Simulation summary

r2SCAN meta-GGA run on InGaZnO4 (R3m) with Hf on 4% of the Ga sites (4.9×10²⁰ cm⁻³), crystal with Ga and Zn in separate layers, periodic array of neutral dopants, at the undoped r2SCAN lattice, no spin-orbit coupling (remark: the same calculation in HSE06 missed its lab check) finished: calculated energy gap change due to doping, between the band edges of host character = 0.027 eV
HSE06 on r2SCAN geometries run on ZnO:Hf (P63mc, [Hf] = 1.2×10²¹ cm⁻³, 2.78% of Zn sites), periodic array of neutral dopants, at the undoped r2SCAN lattice, no spin-orbit coupling (remark: this method missed its lab check) finished: calculated energy gap change due to doping, between the band edges of host character = -0.249 eV
TASK on r2SCAN geometries run on R3m InGaZnO4 with Al substituted for 4% of the Ga atoms (4.9×10²⁰ cm⁻³), crystal with Ga and Zn in separate layers, periodic array of neutral dopants, at the undoped r2SCAN lattice, no spin-orbit coupling (remark: the same calculation in HSE06 missed its lab check) finished: calculated energy gap change due to doping, between the band edges of host character = 0.025 eV
r2SCAN meta-GGA run on Al-doped 3C-SiC (F-43m, 4.5×10²⁰ cm⁻³, 0.926% of C sites substituted), periodic array of neutral dopants, at the undoped r2SCAN lattice, no spin-orbit coupling (remark: not checked against measurements) finished: calculated energy gap change due to doping, between the band edges of host character = 0.078 eV
r2SCAN meta-GGA run on P6₃mc phase of ZnO with 2.08% of its zinc atoms replaced by molybdenum (8.8×10²⁰ cm⁻³), periodic array of neutral dopants, at the undoped r2SCAN lattice, no spin-orbit coupling (remark: the same calculation in HSE06 missed its lab check) finished: calculated energy gap change due to doping, between the band edges of host character = -0.028 eV
LAK on r2SCAN geometries run on heavily tungsten-doped SnO2 (P42/mnm) with 3.12% tin-site substitution (8.6×10²⁰ cm⁻³), periodic array of neutral dopants, at the undoped r2SCAN lattice, no spin-orbit coupling (remark: the same calculation in HSE06 missed its lab check) finished: calculated energy gap change due to doping, between the band edges of host character = 0.082 eV
LAK on r2SCAN geometries run on GaN:O (P63mc, [O] = 1.2×10²¹ cm⁻³, 2.78% of N sites), periodic array of neutral dopants, at the undoped r2SCAN lattice, no spin-orbit coupling (remark: the same calculation in HSE06 missed its lab check) finished: calculated energy gap change due to doping, between the band edges of host character = -0.143 eV
HSE06 on r2SCAN geometries run on In2O3:Lu (Ia-3, [Lu] = 9.5×10²⁰ cm⁻³, 3.12% of In sites), periodic array of neutral dopants, site beside 6 O, at the undoped r2SCAN lattice, site symmetry 2, no spin-orbit coupling (remark: this method missed its lab check; another form is close in energy, and other methods may prefer it) finished: calculated energy gap change due to doping, between the band edges of host character = 0.094 eV
LAK on r2SCAN geometries run on InGaZnO4 (R3m) with Ti on 6.25% of the In sites (7.7×10²⁰ cm⁻³), crystal with Ga and Zn in separate layers, periodic array of neutral dopants, at the undoped r2SCAN lattice, no spin-orbit coupling (remark: the same calculation in HSE06 missed its lab check; dopant states pin the Fermi level, so the carrier count is an estimate) finished: calculated energy gap change due to doping, between the band edges of host character = 0.019 eV
LAK on r2SCAN geometries run on GaAs (F-43m) with a substitutional tellurium concentration of 1.4×10²¹ cm⁻³ (6.25% of the arsenic sublattice), periodic array of neutral dopants, at the undoped r2SCAN lattice, no spin-orbit coupling (remark: the same calculation in HSE06 missed its lab check) finished: calculated energy gap change due to doping, between the band edges of host character = 0.048 eV
HSE06 on r2SCAN geometries run on phosphorus-doped SiGe (F-43m) with a dopant concentration of 8.7×10²⁰ atoms/cm³ (3.7% of the germanium replaced), ordered alloy, periodic array of neutral dopants, at the undoped r2SCAN lattice, no spin-orbit coupling (remark: this method missed its lab check) finished: calculated energy gap change due to doping, between the band edges of host character = -0.035 eV
TASK on r2SCAN geometries run on Ia-3 In2O3 containing 1.9×10²¹ H atoms/cm³ in place of 4.17% of the O atoms, periodic array of neutral dopants, at the undoped r2SCAN lattice, no spin-orbit coupling (remark: the same calculation in HSE06 missed its lab check) finished: calculated energy gap change due to doping, between the band edges of host character = 0.340 eV
HSE06 on r2SCAN geometries run on Si3Ge:As (P-4m2, [As] = 3.8×10²⁰ cm⁻³, 3.12% of Ge sites), ordered alloy, periodic array of neutral dopants, at the undoped r2SCAN lattice, no spin-orbit coupling (remark: this method missed its lab check) finished: calculated energy gap change due to doping, between the band edges of host character = -0.085 eV
HSE06 on r2SCAN geometries run on GaN:Sn (P63mc, [Sn] = 2.7×10²¹ cm⁻³, 6.25% of Ga sites), periodic array of neutral dopants, at the undoped r2SCAN lattice, no spin-orbit coupling (remark: this method missed its lab check) finished: calculated energy gap change due to doping, between the band edges of host character = -0.468 eV
HSE06 on r2SCAN geometries run on Ge (Fd-3m) with Sb on 0.781% of the Ge sites (3.4×10²⁰ cm⁻³), periodic array of neutral dopants, at the undoped r2SCAN lattice, no spin-orbit coupling, conduction band edge taken at L (remark: this method missed its lab check; the band edge that is followed isn't the host's outermost in this method) finished: calculated energy gap change due to doping, between the band edges of host character = -0.015 eV
LAK on r2SCAN geometries run on La-substituted β-Ga2O3 (C2/m, La on Ga sites, La/(La+Ga) = 8.33 at.%, 3.2×10²¹ cm⁻³), periodic array of neutral dopants, site beside 6 O, at the undoped r2SCAN lattice, no spin-orbit coupling (remark: the same calculation in HSE06 missed its lab check; other states lie between the host-like edges) finished: calculated energy gap change due to doping, between the band edges of host character = 0.396 eV